Simulation summary

| Crystal | Symmetry | System | measured | Theory | Calculated bandgap energy [eV] |
|---|---|---|---|---|---|
| CoSBr | - | sheet | - | GGA-PBE | 0.00 |
| K2TaAsO6 | Fm-3m | - | - | HSE | 3.29 |
| In3Se2S | Cm | sheet, 2 layers | - | PBE+D3(BJ) | 1.17 |
| TaWN2 | Imm2 | (100) surface, 5.8 Å film | - | r²SCAN | 0.00 |
| GeSSe | P3m1 | - | - | r²SCAN+D3(BJ) | 0.31 |
| zinc-blende ZnO | - | - | band gap 3.27 eV (zinc blende) | HSE | 2.28 |
| ordered In0.2Ga0.2Al0.6As | R3m | - | - | HSE | 1.13 |
| MgSiO3 (magnesium metasilicate) | C2/m | (001) surface, 22.1 Å film | bulk MgSiO3 (enstatite, Pbca): band gap 8.8 eV (300 K, normal-incidence specular reflectance) | GGA-PBEsol | 2.80 |
| SnPtSe4 | C2/m | sheet, 2 layers | - | LDA | 0.46 |
| 4H-germanium | - | (10-10) surface, 13.9 Å film, hydrogen-capped | - | r²SCAN+D3(BJ) | 0.84 |
| Sn4As3 | R-3m | (10-11) surface, 10.7 Å film | bulk Sn4As3 (laitakarite type, R-3m): band gap 0 eV (a metal, no gap) | LDA | 0.00 |
| hexagonal close-packed iridium | - | (0001) surface, 6.7 Å film | bulk Ir (fcc, Fm-3m): band gap 0 eV (a metal, no gap) | vdW-DF-C09 | 0.00 |
| Y2STe2 | Amm2 | - | - | HSE06@PBE | 1.50 |
| Co2AgPd | P2/m | - | - | WC | 0.00 |
| La4Al3GaO12 | R-3 | - | - | GGA-PBEsol | 4.13 |
| Si2GeO6 | C222 | - | - | HSE | 6.53 |
| AuCuSn2 | Pnnm | (001) surface, 4.3 Å film | - | LDA | 0.00 |
| ordered Sn0.5Si0.5O2 | C2221 | (110) surface, 15.3 Å film | - | RPBE | 2.79 |
| Hf2Al | I4/mcm | - | - | LDA | 0.00 |
| ZnSn2O3 | Cm | - | - | HSE06@PBE | 1.82 |
| Ga4PAs2Sb | Cm | - | - | rev-vdW-DF2 | 0.00 |
| β-trisilicon tetranitride | P63/m | (0001) surface, 7.3 Å film | bulk Si3N4 (amorphous): band gap 5.0 eV (stoichiometric) | HSE06@PBE | 3.34 |
| ordered Sn0.25Ge0.75 | Pmn21 | (100) surface, 4.2 Å film, hydrogen-capped | - | GGA-PBE | 2.46 |
| GaTeCl | Pnnm | - | - | HSE06@PBE | 3.02 |